{"compound": "reaction Rh(CH2CHCHCH2)(Cp)* + O* → Rh(CH2CHCHCH2)* + cyclo[CH(O)CHCHCHCH]* on Rh(111) precovered with 10.2 O per nm²", "system": "1.57 nm² cell", "method": "optB88-vdW//rev-vdW-DF2", "remark": "the same calculation in rev-vdW-DF2 missed its lab check on clean surfaces' barriers; an adsorbate's ring lies on the surface, and has nearly left its metal; the barrier may be too high, as the path starts above the reactants' lowest state; the barrier may be too low, as DFT didn't follow the whole path; DFT didn't follow the whole path", "ΔE‡ from the separately adsorbed reactants [eV]": 1.82}
{"compound": "W (tungsten)", "space_group": "Im-3m, #229", "system": "kink in the [-111]-oriented step on the (211) surface, unreconstructed, from the vicinal (15 7 10) surface with kinks 8.2 Å apart and terraces 11.7 Å wide", "method": "PBEsol", "relaxation-induced lowering of the kink energy ε_k [meV]": 199, "number of extra broken bonds per kink relative to the straight step (3.28 Å cutoff)": 1.33}
{"compound": "monoclinic hafnia", "system": "Sn_Hf-Al_Hf associate, charge 0, spin 1/2, about C1 symmetry", "method": "PBEsol on HSE06 geometries", "remark": "a lower, rearranged state exists", "net unpaired spin on all aluminum atoms combined [electrons]": -0.01, "net unpaired spin on all hafnium atoms combined [electrons]": -0.02, "net unpaired spin on all oxygen atoms combined [electrons]": 1.04, "net unpaired spin on all tin atoms combined [electrons]": -0.01}
{"compound": "Si-N bond breaking in silicon nitride (modeled by the cluster Si(NHSiH3)2(NH2)-NHSiH3) by an aqueous etchant of HF plus H3PO4", "system": "3 further explicit waters, etchant at 1 mol/L, its parts already together, associative path", "method": "ωB97M-V/C-PCM//B3LYP-D4", "remark": "this method missed its lab check", "ΔG(separated reactants → product complex) at 25 °C [kJ mol⁻¹]": -77.2}
{"compound": "adsorbed Ru(CO)4 on Ru(0001) with preadsorbed O at 5.0 atoms/nm²", "system": "1.59 nm² cell", "method": "rev-vdW-DF2", "remark": "this method missed its lab check on clean surfaces; a ligand is bound by another atom than usual; an adsorbed state may be short-lived; it may split as it lands; the clean surface's cell may differ in width", "adsorption energy penalty vs. the clean surface (positive = weaker binding) [eV]": 0.69}
{"compound": "wurtzite CdS (P63mc) with Al on 1.39% of the Cd sites (2.8×10²⁰ cm⁻³)", "system": "periodic array of neutral dopants, at the undoped r2SCAN+rVV10 lattice, no spin-orbit coupling", "method": "LAK on r²SCAN geometries", "remark": "not checked against measurements", "E_F − E_C [eV]": 0.621}
{"compound": "bare wurtzite ZnO(10-10)", "system": "ordered monolayer of the carboxylic acid C8H8O2 (R-COOH → RCOO* + H*, R = benzyl, H* on a surface anion), 2.39 molecules per nm², 2 per cell", "method": "rev-vdW-DF2", "remark": "this kind of calculation missed its lab check; such tilts were far too large", "avg. tail tilt vs. surface normal [°]": 89.5}
{"compound": "clean Ir(111)", "system": "C atom (bonded to O and 2 C, and to Ir of the surface; C-O 1.40 Å, C-C 1.44 to 1.50 Å, C-surface Ir 2.19 Å) of intact adsorbed Ir(acac)3, coverage 0.63 per nm²", "method": "RPBE ΔSCF on r²SCAN+rVV10 geometries", "remark": "not checked against measurements", "core-level C 1s binding-energy shift (relative to C bonded to O and 2 C in gaseous Ir(acac)3, after adding the adsorbate-free surface's work function) [eV]": -0.19}
{"compound": "α-aluminum oxide", "space_group": "R-3c, #167", "system": "v_O-La_Al associate, in its lowest form at each charge", "method": "DD-r²SCAN", "remark": "not checked against measurements", "ε(0/+) − E_v [eV]": 5.94, "pressure derivative of the (+1/0) level position above the valence-band maximum [meV/GPa]": 3, "d[E_C − ε(+1/0)]/dP [meV/GPa]": 48}
{"compound": "P diffusion toward the bulk at the Cu(100) surface", "system": "1.7 P atoms/nm², from its most stable site on the surface to that 2.15 to 4.3 Å deep", "method": "rev-vdW-DF2", "remark": "not checked against measurements; the saddle leads to a state with a displaced host atom", "E_a (overall, without ZPE) [eV]": 3.22, "ZPE correction to the activation energy [eV]": 0, "preexponential factor A at 300 °C [s⁻¹]": 3.2e+12}
{"compound": "rock-salt MgO with 1 B for Mg and 1 N for O in 16 formula units", "system": "lowest arrangement found, stress-free, space group Cm", "method": "r²SCAN+rVV10", "remark": "not checked against measurements", "computed band gap E_g [eV]": 4.9}
{"compound": "a free-standing (101) film of 6 cation layers cut from tetragonal (P42/nmc) Hf0.5Zr0.5O2", "system": "indexed on a 3.6 × 3.6 × 5.2 Å cell, Hf and Zr in alternate planes, bare, doped with 2 N for O and 1 O vacancy per 45 Å² cell, dopants in the outermost cation layer", "method": "r²SCAN on r²SCAN+rVV10 geometries", "remark": "the same calculation in r2SCAN+rVV10 missed its lab check; the doped film is only metastable; the doped film is only metastable with the dopants in the middle; includes a rearrangement of a face with the dopants in the middle", "segregation energy relative to the middle of the film (negative if favorable) [eV per N]": -0.319}
{"compound": "wurtzite gallium nitride", "space_group": "P63mc, #186", "system": "Be_i-Mn_Ga associate, charge +2, spin 2, about Cs symmetry, nucleus: Ga with 4 N at 1.94 to 1.95 Å, 3.18 Å from the atom with the most spin, mean of 2 alike", "method": "r²SCAN on HSE06 geometries", "⁶⁹Ga quadrupole coupling constant [MHz]": 3.60, "Voronoi spin population of the atom [electrons]": 0.011}
{"compound": "exchange reaction SiH3N(CH3)2(g) + SiCl(CH3)3(g) → SiH2ClN(CH3)2(g) + SiH(CH3)3(g)", "method": "PBE0-D3(BJ)//ωB97X-D3(BJ)", "remark": "not checked against measurements", "enthalpy barrier at 298 K with respect to the free reactants on the singlet potential energy surface [kJ mol⁻¹]": 146.2}
{"compound": "gas-phase oxidative addition Cu(hfac) + N2H4 → Cu(hfac)(NH2)2", "system": "hfac: hexafluoroacetylacetonate", "method": "ωB97M-V//ωB97X-D3(BJ)", "remark": "this method missed its lab check on activation energies; spin-contaminated", "enthalpy barrier at 298 K with respect to the free reactants on the singlet potential energy surface [kJ mol⁻¹]": 33.9}
{"compound": "C", "space_group": "Fd-3m", "system": "Nb on C's site, charge 0, spin 1/2, about D2d symmetry, nucleus: Nb with 12 C at 1.89 to 2.59 Å, part of the defect and with the most spin", "method": "DD-PBE0 on HSE06 geometries", "remark": "transition-metal guests' couplings missed their lab check; the orbital term is left out, and may be large", "axial part (A∥ − A_iso)/2 of the niobium-93 hyperfine tensor [MHz]": -78.7}
{"compound": "O vacancy with 2 added H atoms near the amorphous ZrO2/amorphous Al2O3 interface", "system": "0.1 Å into the amorphous Al2O3 from interface 1", "method": "HSE06", "remark": "one site in one model; the passivant doesn't stay bonded at the defect; the defect moves or rebonds away from this site; its depth differs with its charge; this method missed its lab check", "a_iso (91Zr, atom with the most spin, q = +3) [MHz]": -51.1}
{"compound": "organosilicate glass (SiCOH) with one methyl group to each Si (modelled as Si22C22O33H66)", "system": "reaction Si-CH3 + H2S → Si-SH + CH4 of one molecule with one Si-CH3 bond, at one 1.85 Å bond picked for a low product, with the attacked Si bonded to 2 O and 2 C, and the leaving C to 3 H and 1 Si at angles of 111°, 111° and 112° to the bond", "method": "r²SCAN on r²SCAN+rVV10 geometries", "remark": "not checked against measurements; the glass is a bond-switching model", "pre-reactive complex energy relative to the separated reactants (free molecule and empty glass) [eV]": 0.05}
{"compound": "NH2/NH-terminated β-Si3N4(0001) (6.0 NH2/nm², 6.0 NH/nm²)", "system": "etch step (*N)2(*NH)SiH + HCl(g) → (*N)2(*NH)SiCl + H2(g) (HCl replacing H), 1.50 nm² cell", "method": "r²SCAN+rVV10", "remark": "this method missed its lab check on barriers; a higher saddle may lie on the way", "relative TS energy (separated reactants = 0) [eV]": 0.80, "backward activation energy E_a,b (adsorbed products as reference) [eV]": 1.90}
{"compound": "pristine (010) facet of β-phase Ga2O3", "system": "surface Ga atom (bonded to 3 O, and to C of the adsorbate; 0.1 Å above the adsorbate-free surface's top heavy atom) beside reacted GaMe3 (split into C2H6Ga (on O) and CH3 (on Ga)), coverage 0.73 per nm²", "method": "PBEsol ΔSCF on r²SCAN+rVV10 geometries", "remark": "its lab check passed, but had no case like this; the surface is metastable, as it has a lower form; other products may be lower", "Ga 2p3/2 chemical shift referenced to the substrate's own Ga 2p3/2 line [eV]": -0.38}
{"compound": "α-cristobalite SiO2(101) surface with 4.9 single silanol groups per nm²", "system": "band of the Si-O stretch of O bonded to Hf and Si (mixed with the Hf-O stretch of O bonded to Hf and Si; one mode per cell) at the reacting site before the step Hf-O-H* + AlMe3 → Hf-O-AlMe2* + CH4 (earlier: HfCl4 binds at O-H and loses Cl as HCl, then H2O replaces the grafted group's Cl with OH, releasing HCl (three times)), 1.6 nm² cell", "method": "PBEsol", "⟨d⟩ of the stretching bonds [Å]": 1.619}
{"compound": "GaSb (gallium antimonide)", "space_group": "F-43m, #216", "system": "primary knock-on antimony atom, bonded to 4 Ga, 144-atom cell at 0 K, kicked along [0.32 -0.48 1], 26° from pointing at a bonded neighbour, on a line that passes 1.2 Å from the Ga atom 2.4 Å ahead", "method": "r²SCAN molecular dynamics", "remark": "not checked against measurements; from the kinematics of one head-on collision with a free atom", "threshold H ion energy for any lasting displacement damage [eV]": 350, "threshold He ion energy for any lasting displacement damage [eV]": 92.5, "threshold B ion energy for any lasting displacement damage [eV]": 38.1, "threshold F ion energy for any lasting displacement damage [eV]": 24.4, "threshold Ar ion energy for any lasting displacement damage [eV]": 15.3, "threshold As ion energy for any lasting displacement damage [eV]": 12.1}
{"compound": "zincblende boron nitride", "system": "point defect B_N, net spin 1 μB at charge +1 and 2 μB at charge 0", "method": "HISS", "remark": "the spin is unsure", "total mass-weighted distortion ΔQ (+1/0) [amu^½ Å]": 1.02, "ΔR_max between charge states +1 and 0 [Å]": 0.22}
{"compound": "otherwise H-covered Si(110)", "system": "band of the bend of GeH bonded to Ge and two Si (2 modes per cell) at the reacting site after the step PH3(g) → PH2* + H* (at two bonded surface atoms (bare Ge and bare Ge)), 1.3 nm² cell", "method": "r²SCAN+rVV10", "remark": "the product may have lower forms", "intensity-weighted band center in the harmonic approximation [cm-1]": 576, "harmonic frequency with H replaced by D [cm-1]": 413}
{"compound": "short-circuited Pt(001)/BaTiO3(001)/Pt(001) capacitor with a tetragonal P4mm film", "system": "17 cation planes thick, ending in BaO, fcc Pt strained to fit the film, abrupt single-domain model, with Sr in place of all the outermost cations at its top interface, polarized away from the top interface", "method": "PBEsol on r²SCAN+rVV10 geometries", "remark": "not checked against measurements", "change in conduction band offset at the top electrode relative to the stoichiometric interface [eV]": 0.27}
{"compound": "CoAl (cobalt aluminide)", "space_group": "Pm-3m, #221", "system": "under a constant hydrostatic pressure of 8 GPa, in tension along [111], other stresses relaxed, stress and strain counted from the hydrostatic state", "method": "RPBE", "σ_true (tension, ε = 15%) [GPa]": 28.4, "σ_true (tension, ε = 17.5%) [GPa]": 29.7, "σ_true (tension, ε = 20%) [GPa]": 30.5, "σ_true (tension, ε = 22.5%) [GPa]": 31.0, "σ_true (tension, ε = 25%) [GPa]": 31.3, "σ_true (tension, ε = 27.5%) [GPa]": 31.2}
{"compound": "As-vacancy defect near the interface of pseudomorphically strained In0.5Ga0.5P on GaAs(001)", "system": "2.1 Å into the GaAs from interface 1, at a site bonded to 4 Ga, Fermi level at the VBM of GaAs, against grey As", "method": "HSE06", "remark": "one site in one model; not checked against measurements", "formation energy (q = +3) [eV]": 3.19, "formation energy (q = +2) [eV]": 3.26, "formation energy (q = +1) [eV]": 3.02, "formation energy (q = 0) [eV]": 3.78, "formation energy (q = -1) [eV]": 4.47}
{"compound": "Si-O bond breaking by H3PO4(aq) in SiO2 modeled as a Si(OH)3-OSiH3 cluster", "system": "1 further explicit water, etchant at 1 mol/L, associative path", "method": "ωB97M-V/SMD//B3LYP-D4", "remark": "this method missed its lab check", "electronic energy of the entrance-channel complex relative to the separated-reactant asymptote [kJ mol⁻¹]": -46.7, "ΔE_elec of TS1 (Si-O formation) vs. separated reactants [kJ mol⁻¹]": -23.0, "electronic energy change from the separated reactants to the first intermediate (adduct) [kJ mol⁻¹]": -24.9, "TS2 electronic energy (H transfer, vs. free reactants) [kJ mol⁻¹]": 7.7, "INT2 (adduct) electronic energy relative to infinitely separated reactants [kJ mol⁻¹]": -11.9, "third-step (Si–O bond scission) transition-state electronic energy relative to the reactants at infinite separation [kJ mol⁻¹]": -5.7}
{"compound": "otherwise clean Ge(001)-2×1", "system": "reaction SH* → S* + H* (decomposition of an adsorbed fragment; the group's H moves to a surface Ge atom that is bonded to its site, and its S atom bonds to a surface Ge atom that is two bonds from its site) at neighbouring atoms of two dimers in one row (Ge-SH and Ge-H), 2.56 nm² cell", "method": "HSE06-D3(BJ)//r²SCAN+rVV10", "remark": "r2SCAN+rVV10 missed its lab check on barriers; a state with two lone dangling bonds may have a lower, spin-polarized form", "E_a [eV]": 1.33, "ΔE‡_rev [eV]": 0.88}
{"compound": "polar Pca2₁ HfO2 containing Ba on 6.25% of cation sites together with compensating O-site vacancies on 3.12% of O sites", "system": "clamped to the polar phase's (111) plane at +2% biaxial strain, in its own lowest orientation, one quasi-random Hf30Ba2O62 cell", "method": "PBEsol", "remark": "not checked against measurements", "ΔE vs. polar Pca21 film [meV per formula unit]": 0.0}
{"compound": "a single S adatom on bare InAs(110)", "method": "transition-state theory on PBEsol with r²SCAN+rVV10's prefactor", "remark": "the same calculation in r2SCAN+rVV10 missed its lab check on barriers", "hop frequency per pathway in the second easiest direction at 25 °C [s⁻¹]": 0.0027, "hop frequency per pathway in the second easiest direction at 100 °C [s⁻¹]": 3.3, "hop frequency per pathway in the second easiest direction at 250 °C [s⁻¹]": 11000, "hop frequency per pathway in the second easiest direction at 400 °C [s⁻¹]": 970000}
{"compound": "individual Sn atom on an uncovered TiC(100) substrate", "method": "r²SCAN+rVV10", "minimum adatom–C distance in the ground-state adsorption geometry [Å]": 2.47, "elevation above the unadsorbed surface's outermost atom at the energetically lowest site [Å]": 2.10, "QTAIM (Bader) charge at the minimum-energy site [e]": 0.40, "adatom local spin magnetic moment, magnitude, by Hirshfeld analysis at the energetically most favorable site [μ_B]": 0.37}